First-principles data

When monoclinic GeBiSbTe4 (No. 8) is calculated with HSE06 (remark: doubtful: it includes the strain energy of another functional's geometry), the enthalpy of mixing ΔH_mix from the R3m end members GeSb2Te4 and GeBi2Te4 is 1.149 meV atom⁻¹.